Computed values

DFT (PBEsol) run on MoFeB2 [Pmc21], +2% biaxial strain in the (100) plane finished: near-Fermi-level density of states (DOS, window half-width ≈ 0.2 eV) = 0.656 states/eV per atom, spin polarization near the Fermi level = -40.76 %, largest atomic spin magnetic moment = 1.394 μ_B, total energy per atom referenced to zero strain = 12.38 meV atom⁻¹, mean in-plane normal stress in the tension-positive convention = 10.70 GPa
DFT (PBEsol) run on TaW3 [Ama2] finished: near-Fermi-level density of states (DOS, window half-width ≈ 0.2 eV) = 0.647 states/eV per atom
LAK run on NbO6SnSr2 [P4/mmm] finished: near-Fermi-level density of states (DOS, window half-width ≈ 0.2 eV) = 0.347 states/eV per atom
revPBE run on A15 SnZr3 [Pm-3n] finished: near-Fermi-level density of states (DOS, window half-width ≈ 0.2 eV) = 1.403 states/eV per atom